Computed values

When antimony at the aluminum position in α-aluminium oxide (q = -2, Sb displaced from the lattice site after relaxation) is calculated with PBEsol, the antimony–oxygen separation (3 closest O atoms neighbouring Sb or its initial position) is 2.09 Å, the spring constant for stretching between antimony and each of the 3 closest oxygen atoms adjacent to it or to its initial position is 10.8 eV/Å², the interatomic distance between Sb and the 4th through 6th closest of the oxygen atoms adjacent to it or to its unrelaxed position is 2.75 Å and the k_stretch(Sb–O) for the 4th–6th closest O to Sb among those adjacent to it or to its initial site is 2.2 eV/Å².